Q: What does r2SCAN+rVV10 give for orthorhombic Cu3Te2Se (Pmmn, #59)?
A: The magnetic moment per atom is 0.00 μB/atom.

Task: estimate the DFT-r2SCAN result for rhombohedral Sr2Cd3O5 (R3m, #160).
Answer: magnetic moment per atom 0.00 μB/atom

Q: What does DFT-PBE give for trigonal Lu2Sc2NH4 (P-3m1, #164)?
A: The magnetic moment per atom is 0.00 μB/atom.

Q: What does r2SCAN+rVV10 give for hexagonal Li2IrC (P6/mmm, #191)?
A: The magnetic moment per atom is 0.00 μB/atom.

Task: estimate the vdW-DF3-opt2 result for tetragonal Cs2AgBr4 (I4/mmm, #139).
Answer: magnetic moment per atom 0.00 μB/atom

Task: estimate the r2SCAN+rVV10 result for trigonal rubidium hexafluorozirconate (P-3m1, #164).
Answer: magnetic moment per atom 0.00 μB/atom

Task: estimate the r2SCAN+rVV10 result for WI4F2 (I4/m).
Answer: magnetic moment per atom 0.00 μB/atom

Q: What does optB86b-vdW give for SbSeBr (Pnma)?
A: The magnetic moment per atom is 0.00 μB/atom.

Task: estimate the r2SCAN+U+rVV10 result for cubic Cs2CdVBr6 (Fm-3m, #225).
Answer: magnetic moment per atom 0.00 μB/atom

Q: What does DFT-r2SCAN give for monoclinic lanthanum disilicate (C2/m, #12)?
A: The magnetic moment per atom is 0.00 μB/atom.

Q: What does DFT-r2SCAN give for cubic SrIn (Pm-3m, #221)?
A: The magnetic moment per atom is 0.00 μB/atom.

Q: What does r2SCAN+rVV10 give for tetragonal Na7Au3O2 (I4/mmm, #139)?
A: The magnetic moment per atom is 0.00 μB/atom.

Q: What does rev-vdW-DF2 give for cubic lithium zinc nitride (F-43m, #216)?
A: The magnetic moment per atom is 0.00 μB/atom.

Task: estimate the r2SCAN+U result for tetragonal manganese(II) bromide (I-42d, #122).
Answer: magnetic moment per atom 0.00 μB/atom

Q: What does DFT-r2SCAN give for BaMgSi (P4/nmm)?
A: The magnetic moment per atom is 0.00 μB/atom.

Task: estimate the DFT-r2SCAN result for tetragonal CsCu2S2 (I4/mmm, #139).
Answer: magnetic moment per atom 0.00 μB/atom

Task: estimate the DFT-PBE result for orthorhombic SrNiPbSn (Cmcm, #63).
Answer: magnetic moment per atom 0.00 μB/atom

Task: estimate the DFT-r2SCAN result for hexagonal ordered Ba0.5Sr0.5Ge3 (P-6m2, #187).
Answer: magnetic moment per atom 0.00 μB/atom

Q: What does DFT-r2SCAN give for Li2VO3 (C2/m)?
A: The magnetic moment per atom is 0.00 μB/atom.

Q: What does DFT-r2SCAN give for tetragonal SrYbPbH2 (I4mm, #107) (remark: the magnetic order is undecided)?
A: The magnetic moment per atom is 0.06 μB/atom.

Q: What does DFT-r2SCAN give for PdAlSi (F-43m)?
A: The magnetic moment per atom is 0.00 μB/atom.

Task: estimate the r2SCAN+rVV10 result for orthorhombic Ag3SbSe4 (Pmn21, #31).
Answer: magnetic moment per atom 0.00 μB/atom

Q: What does DFT-r2SCAN give for rhombohedral scandium monoboride (R-3m, #166)?
A: The magnetic moment per atom is 0.00 μB/atom.

Q: What does r2SCAN+rVV10 give for LuWN3 (Pna21)?
A: The magnetic moment per atom is 0.00 μB/atom.

Q: What does DFT-r2SCAN give for Sc3Ir4In (Im-3m)?
A: The magnetic moment per atom is 0.00 μB/atom.

Q: What does r2SCAN+rVV10 give for monoclinic LaLuBiO2 (C2/m, #12)?
A: The magnetic moment per atom is 0.00 μB/atom.

Q: What does DFT-r2SCAN give for orthorhombic Cu(AsF6)F (Imma, #74)?
A: The magnetic moment per atom is 0.00 μB/atom.

Q: What does rev-vdW-DF2 give for YSbSe (P4/nmm)?
A: The magnetic moment per atom is 0.00 μB/atom.

Task: estimate the r2SCAN+rVV10 result for KTlTe3 (Cc).
Answer: magnetic moment per atom 0.00 μB/atom

Q: What does DFT-r2SCAN give for tetragonal Ba3Ni4P4H2 (P4/mmm, #123)?
A: The magnetic moment per atom is 0.00 μB/atom.

Q: What does r2SCAN+rVV10 give for SrIrH7 (Cmcm)?
A: The magnetic moment per atom is 0.00 μB/atom.

Q: What does DFT-r2SCAN give for orthorhombic Ba2Ti2SiO8 (Pna21, #33)?
A: The magnetic moment per atom is 0.00 μB/atom.